According to r2SCAN, an unsupported 3.12-nm-thick nanosheet with (001) faces, made of WSi2 (tungsten disilicide) in I4/mmm, No. 139 (24 atomic layers, both faces Si-terminated and cut 1.29 Å above the next W layer, 300 K, current along [010]) (remark: not checked against measurements) has a ballistic electrical conductance per unit width with a rigid -0.2 eV shift of the Fermi level of 11.7 G₀/nm, a ballistic electrical conductance per unit width with a rigid -0.1 eV shift of the Fermi level of 8.61 G₀/nm, a ballistic electrical conductance per unit width with a rigid +0.1 eV shift of the Fermi level of 8.34 G₀/nm and a ballistic electrical conductance per unit width with a rigid +0.2 eV shift of the Fermi level of 8.66 G₀/nm.

At the r2SCAN level, a Zn atom (neighbours O at 1.93, 1.93 and 1.95 Å; H at 1.68 Å; nearest metal In at 3.15 Å; 1.68 Å from the defect) at interstitial H (charge -1; as H on metal; nearest metals Zn at 1.7 Å, In at 1.9 Å, Zn at 2.2 Å, Zn at 3.3 Å and In at 3.5 Å) in amorphous In-Ga-Zn oxide (In:Ga:Zn = 5:1:6) (remark: not checked against measurements; a learned potential made the glass; usually not the lowest form at this charge; without the cell's charged background, about 0.2 eV higher per unit of positive charge; with the core hole its sign may differ) shows an initial-state zinc 1s core-electron binding energy minus its mean value in the film without defects of 0.17 eV and an initial-state zinc 1s core-electron binding energy minus that of the same atom without the defect of 0.17 eV.

According to r2SCAN+rVV10, rutile-type TiO2 with 1 La and 1 Sb substituted on the Ti sublattice per 16-formula-unit cell (lowest arrangement found, stress-free, space group P1, the ideal rutile cell's axes a ≤ b) (remark: not checked against measurements; the rutile cell is partly reconstructed; the rutile cell can't hold a distortion that may lower it; undoped rutile TiO2 comes out much too soft; includes local shifts around the defects) has a mean polar off-centring of titanium along the a axis of 0.058 Å, an average Ti polar off-centering along b of 0.002 Å and a mean Ti polar displacement ⟨uc⟩ of 0.030 Å.

According to HSE06 (partly with r2SCAN force constants) + T-matrix, a Pd_Zn center in ZnO (zinc oxide) (charge +1, 3 unpaired electrons) (remark: not checked against measurements; the defect's scattering is probably a little low; a charged defect's resonance can depend on the cell's size; leaves out scattering by the defect's spin or reorientation) has a lowest resonant phonon-scattering frequency, sharp or broad, from the scattering phase shifts of 2.4 THz.

At the rev-vdW-DF2 level, an ordered monolayer of the amine C8H19N (R-NH2 → RNH2*, R = octyl) on pristine (111) facet of Pd (5.09 molecules per nm², 1 per cell) (remark: this kind of calculation missed its lab check; r2SCAN+rVV10's magnetism here may be an artefact; such tilts were far too large) shows a tail tilt angle θ from the surface normal of 30 degrees.

At the HSE06 level, Fe on Ga's site next to In on Ga's site in beta-Ga2O3 in C2/m (charge 0, spin 5/2, on the Ga site with 6 O at a mean 2.00 Å and the Ga site with 6 O at a mean 2.00 Å, about C1 symmetry, nucleus: O with 1 Ga at 1.82 Å, 1 Fe at 1.94 Å and 1 In at 2.10 Å, 1.94 Å from the atom with the most spin) shows a ¹⁷O hyperfine coupling (Axx + Ayy + Azz)/3 of -14.1 MHz, a ¹⁷O anisotropic HFCC A_aniso (A∥ = A_iso + 2A_aniso) of -2.33 MHz, a ¹⁷O quadrupole coupling constant of 3.90 MHz, a η of 0.75, a Voronoi spin population of the atom of 0.140 electrons and a s-orbital spin population in the atom's PAW sphere of 0.009 electrons.

According to r2SCAN+rVV10, one He atom in silicon-rich amorphous SiN:H containing 13 at.% hydrogen (modeled as Si52N56H16) (at one cell's lowest site, centred 2.15 Å from the nearest atom of the undisturbed glass, closest contact He to H 2.19 Å) (remark: not checked against measurements; the glass is a bond-switching model) has an insertion energy (from the gas phase, negative when bound) of 0.00 eV and a ZPE correction to the solution energy of 0.03 eV.

According to r2SCAN on HSE06 geometries, the (C_N–C_N) defect complex in h-boron nitride (at the measured lattice, charge +1, spin 1/2, about C2v symmetry, nucleus: C with 3 B at 1.51 to 1.54 Å, part of the defect and with the most spin, mean of 2 alike) has a Voronoi spin population of the atom of 0.281 electrons.

According to RPBE, a Si dangling bond (backed by two Si and one Ge, a model of the Pb1 centre) near the interface of SiO2 on Si0.75Ge0.25(001) strained to Si (1.0 Å into the Si0.75Ge0.25 from interface 1, total charge 0, reaction: Si• + H2S → Si-SH + H) (remark: one path at one site in one model; an end point may not be fully relaxed; the end is hardly a minimum; not checked against measurements) has an energy of the final state with respect to the neutral dangling bond plus free H2S of 2.65 eV.

At the r2SCAN+rVV10 level, the reaction O-H* + Si2Cl6 → O-Si(SiCl3)Cl2* + HCl (first ligand exchange; SiCl3 = trichlorosilyl) on hydroxylated MgO(111), with 13.1 bridging OH per nm² (0.91 nm² cell) shows a zero-point correction to the activation barrier (from the start of the path) of 0.01 eV, a ZPE correction to the TS energy (relative to separated reactants) of 0.01 eV and a ZPE contribution to ΔE_rxn (separated products relative to separated reactants) of -0.09 eV.

At the HSE06 level, a C atom (bonded to 1 H at 1.11 Å and 3 Si at 1.84 to 1.88 Å; bonded to the added H; 1.1 Å into the 4H-SiC from the interface at the C face (000-1) of 4H-SiC) at interstitial H (charge -1; 2.1 Å into the 4H-SiC from the interface at the C face (000-1) of 4H-SiC) in a stack of nitrided SiO2/4H-SiC (polar faces) (remark: one small model of the interface) shows a net charge on C from ground-state IAO population analysis of -1.07 e.

At the rev-vdW-DF2 level, the reaction CO* → C* + O* on Mo(110) precovered with 2.3 acac per nm² (1.75 nm² cell, acac: acetylacetonate) (remark: this method missed its lab check on clean surfaces' barriers; the layer has a lower arrangement that the search missed; any barrier to entering the layer is left out) shows an apparent activation barrier, referenced to the gas-phase reactant of -1.21 eV.

At the optB88-vdW//rev-vdW-DF2 level, SiCl3N(C(CH3)(NCH3))(CH3) on CoSi2(110) with mixed Co–Si termination (remark: the same calculation in rev-vdW-DF2 missed its lab check; a lower, chelated state may have been missed) shows an energy of adsorption (negative = exothermic) of -0.87 eV and a formation energy with gas-phase CH4, NH3, SiH4, HCl and H2 molecules as reference of 0.44 eV.

According to rev-vdW-DF2, the band of the Ti-Cl stretch of Cl bonded to Ti (one mode per cell) at the reacting site after the step TiCl4 → TiCl3* + Cl* on pristine Rh(111) slab (1.0 nm² cell) (remark: such values missed their lab check in r2SCAN+rVV10; the product may have lower forms) has a harmonic vibrational frequency of 429 cm-1.

At the HSE06 on r2SCAN geometries level, an O atom (bonded to 3 Ga; 3.80 Å from the defect) at an O vacancy (charge 0; the missing O was bonded to 3 Ga; nearest metals Ga at 1.6 Å, Ga at 1.6 Å, Ga at 2.9 Å, Zn at 3.7 Å and Ga at 3.7 Å) in a-GaZnO (Ga:Zn = 5:1) (remark: such values missed their lab check; a learned potential made the glass) shows a NQCC C_Q for ¹⁷O of 6.02 MHz.

At the LAK on r2SCAN geometries level, a Zn atom (bonded to 5 O at 1.89 to 2.46 Å) in amorphous In-Zn oxide (In:Zn = 1:5) (defect-free, quenched sample 4) (remark: such values missed their lab check; a learned potential made the glass) shows a QCC C_Q for Zn-67 of -20.3 MHz.

At the r2SCAN level, an O atom (bonded to 2 Ga and 2 Zn; 3.00 Å from the defect) at an O vacancy (charge 0; the missing O was bonded to 2 Ga and 1 Zn; nearest metals Zn at 1.4 Å, Ga at 1.7 Å, Ga at 3.0 Å, Ga at 3.1 Å and Ga at 3.4 Å) in amorphous Ga-Zn oxide (Ga:Zn = 1:1) (remark: not checked against measurements; a learned potential made the glass; with the core hole its sign may differ) shows an initial-state oxygen 1s core-electron binding energy minus its mean value in the film without defects of 1.01 eV and an initial-state oxygen 1s core-electron binding energy minus that of the same atom without the defect of -0.12 eV.

According to r2SCAN, an In atom (with a share of the trapped electrons; neighbours O at 2.10, 2.16 and 2.22 Å; nearest metal In at 2.90 Å; 1.87 Å from the defect) at an O vacancy (charge 0; the missing O was bonded to 3 In; nearest metals In at 1.9 Å, In at 1.9 Å, In at 2.5 Å, In at 3.0 Å and Ga at 3.4 Å) in amorphous 3:2:1 indium-gallium-zinc oxide (remark: not checked against measurements; a learned potential made the glass; with the core hole its sign may differ) has an initial-state indium 1s core-electron binding energy minus its mean value in the film without defects of 0.50 eV and an initial-state indium 1s core-electron binding energy minus that of the same atom without the defect of 0.26 eV.

According to rev-vdW-DF2, the surface reaction SiH3CH3* → SiH2CH3* + H* on CsCl-type RuSi (110), Ru/Si-terminated, carrying 14.4 Si per nm² beforehand (0.97 nm² cell) (remark: not checked against measurements; the surface itself rearranges) has a ΔE_rxn (species adsorbed separately) of -0.38 eV.

At the DD-PBE0 on HSE06 geometries level, the (Mg_Si–Na_i) defect complex in low quartz (silica) (charge 0, spin 1/2, about C1 symmetry, nucleus: Si with 4 O at 1.60 to 1.64 Å, 1.64 Å from the atom with the most spin) shows a Voronoi spin population of the atom of -0.001 electrons.

According to r2SCAN on r2SCAN+rVV10 geometries, a Ti atom (in F2HOTi; bonded to 2 F and O, and to 2 O of the surface) of the adsorbed product of the step O-TiF3* + H2O → O-TiF2(OH)* + HF (earlier: TiF4 binds at O-H and loses F as HF) on hydroxylated anatase TiO2(001) at a terminal OH coverage of 4.7 nm⁻² (coverage 0.78 per nm²) (remark: the real surface's full reconstruction is left out; the product may have lower forms; less sure, as electrons probably drifted into a level that the hole pulls down) has a Bader charge of Ti with the core hole (hole charge included) of 2.18 e and an adsorbate Bader electron gain in the core-hole state (overstates charge transfer) of 0.68.

According to r2SCAN+rVV10 on r2SCAN geometries, an excess Ga atom in non-crystalline HfO2 (mean over cells' lowest sites) (remark: not checked against measurements; a learned potential made the glass) has a charge-state transition level (1+/3+) referenced to the VBM of 2.81 eV.

According to r2SCAN ΔSCF, an O atom (neighbours In at 2.08 Å (which has 5 O), In at 2.15 Å (6 O), In at 2.16 Å (6 O); 2.51 Å from the defect) at interstitial H (charge -1; as H on metal; nearest metals In at 1.9 Å, Zn at 2.0 Å, In at 2.2 Å, In at 3.2 Å and In at 3.2 Å) in a-InZnO (In:Zn = 1:2) (remark: not checked against measurements; a learned potential made the glass; usually not the lowest form at this charge; without the cell's charged background, about 0.2 eV higher per unit of positive charge) has an O 1s binding energy relative to the average for oxygen in the defect-free film of -1.07 eV.

At the RPBE on r2SCAN geometries level, vacancy-assisted Ir migration in ScAl in Pm-3m, No. 221 (on Sc's site, paired with a vacancy of Sc) (remark: the same calculation in r2SCAN missed its lab check; may not be converged with the cell's size) shows an activation energy of diffusion at a fixed vacancy concentration of 1.02 eV.

According to DD-PBE0 on HSE06 geometries, the (Ti_Hf–Y_Hf) defect complex in HfZrO4 (HZO) in Pc, No. 7 (polar orthorhombic phase, Hf and Zr in alternate (001) planes, charge 0, spin 1/2, about C1 symmetry, nucleus: O with 2 Hf at 2.06 to 2.13 Å and 1 Zr at 2.18 Å, 2.7 Å from the atom with the most spin) (remark: a lower, rearranged state exists) has a ¹⁷O hyperfine coupling (Axx + Ayy + Azz)/3 of -6.04 MHz, a ¹⁷O anisotropic HFCC A_aniso (A∥ = A_iso + 2A_aniso) of -6.79 MHz, a ¹⁷O quadrupole coupling constant of 0.96 MHz and a Voronoi spin population of the atom of 0.038 electrons.

At the r2SCAN on HSE06 geometries level, Y on Hf's site next to a vacancy of O in HfO2 in Pca21 (charge 0, spin 1/2, on the O site with 3 Hf at a mean 2.10 Å, about C1 symmetry, nucleus: Hf with 6 O at 2.02 to 2.22 Å, 3.57 Å from the atom with the most spin) (remark: the electron may be partly the host's own) shows a Voronoi spin population of the atom of 0.163 electrons.

At the HSE06-D3(BJ)//r2SCAN+rVV10 level, the etch step (*Ge)GeBr3 + H2O(g) → *GeH + GeBr3(OH)(g) (H2O breaking the last Ge-Ge back bond) on slab of Ge(111) whose top-layer atoms are each capped with one H (1.25 nm² cell) (remark: its electronic state is in doubt; its k-points omit Γ, so the gap may be too wide) shows a theoretical thin-slab band gap including surface states at the transition state of 0.43 eV.

At the r2SCAN with semicore states level, a Ga atom (bonded to 5 O at 1.84 to 2.22 Å) in a-InGaO (In:Ga = 2:1) (defect-free, quenched sample 6) (remark: such values missed their lab check; a learned potential made the glass) shows a ⁷¹Ga quadrupole coupling constant (C_Q) of -26.6 MHz.

According to HISS, Sb on Hf's site in HfSiO4 in I41/amd (net spin 0 μB at charge -3 and 1 μB at charge -4) (remark: one charge is never the lowest (negative U); such values missed their lab check) has a reorganisation energy λ for q = -3, starting at the q = -4 equilibrium geometry of 1.61 eV, a Huang–Rhys factor on the q = -3 potential energy surface, starting from the q = -4 structure of 50, an effective phonon frequency ħΩ for charge state -3 in the -3/-4 configuration coordinate diagram of 28 meV, a reorganisation energy λ for q = -4, starting at the q = -3 equilibrium geometry of 1.37 eV, a Huang–Rhys factor on the q = -4 potential energy surface, starting from the q = -3 structure of 44 and an effective phonon frequency ħΩ for charge state -4 in the -3/-4 configuration coordinate diagram of 26 meV.

At the r2SCAN+rVV10//rev-vdW-DF2 level, the reaction Ir(CH2CHCH2)(CO)3(g) + 3 (CH3)2NNH2(g) → Ir(s) + 3 CH3NCH2(g) + 3 HCN(g) + 3 CO(g) + 11/2 H2(g) (remark: this method missed its lab check, putting depositions too far uphill) shows an electronic energy change of the reaction, ΔE of 8.29 eV, a reaction free energy at 200 °C with each gas at 1 bar of -0.48 eV, a reaction free energy at 300 °C with each gas at 1 bar of -1.96 eV and a reaction free energy at 400 °C with each gas at 1 bar of -3.45 eV.

At the PBE0-D3(BJ)/SMD//B3LYP-D4 level, the rupture of the Zr–N bond of Zr(OH)3-NHZr(OH)3 (a molecular model of the oxidised surface of zirconium nitride) by the HF2⁻ anion in water (3 further explicit waters, etchant at 1 mol/L, a path on which the metal first binds the new group) (remark: this method missed its lab check; includes the metal's uptake of water; the metal may hold too few waters; forms with a further bridge, which can be much lower, were left out) shows a Gibbs free energy of association of the separated reactants into the reactant complex at 25 °C of -113.0 kJ/mol, a G_rel of the 1st TS (forming Zr–F bond, 25 °C, zero at separated reactants) of -89.2 kJ/mol, a free energy of intermediate 1 (bond not yet cleaved, new ligand other than water bound to the metal) at 25 °C with respect to the separated reactants of -144.1 kJ/mol, a Gibbs free energy of TS2 (Zr–F bond formation) relative to the separated reactants at 25 °C of -126.0 kJ/mol, a Gibbs energy of the 2nd intermediate with respect to the infinitely separated reactants at 25 °C (bond retained, new group other than water coordinated to the metal) of -183.2 kJ/mol and a G(TS3, Zr-N breaking) − ΣG(isolated reactants) at 25 °C of -121.9 kJ/mol.

At the r2SCAN with semicore states level, a Ga atom (bonded to 5 O at 1.82 to 2.00 Å) in a-InGaO (In:Ga = 1:2) (defect-free, quenched sample 5) (remark: such values missed their lab check; a learned potential made the glass) shows a ⁷¹Ga quadrupole coupling constant (C_Q) of -8.6 MHz.